Calculated properties

At the PBEsol on r2SCAN+rVV10 geometries level, an unsupported (111) nanosheet comprising 5 cationic layers of orthorhombic Pca21-ZrO<sub>2</sub> (polar direction c, surface excess of 4 O per 46 Å² on each side, as peroxo species) (remark: not checked against measurements; includes the effect of the field from its faces' net charge) shows an excess energy per surface area (mean of both faces, relative to the crystal and free O2 at 0 K) of 1.766 J/m², an energy relative to the bulk monoclinic (P21/c) phase and free O2 at 0 K of 556.6 meV per cation and an energy change from the bare film (per O added as a peroxide, taking up O2, negative if favorable) of 0.339 eV.
According to r2SCAN on r2SCAN+rVV10 geometries, a free-standing (011) film of 8 cation layers cut from polar orthorhombic (Pca21) Hf0.5Zr0.5O2 (polar axis c, Hf and Zr in alternate planes, with 1 × (3 O replaced by 2 N) on each face per 37 Å² cell) (remark: not checked against measurements; includes the effect of the field from its faces' net charge) has an excess energy per surface area (mean of both faces, relative to the crystal and free NH3 and H2O at 0 K) of 3.541 J/m² and an energy relative to the bulk monoclinic (P21/c) phase and free NH3 and H2O at 0 K of 1090.1 meV per cation.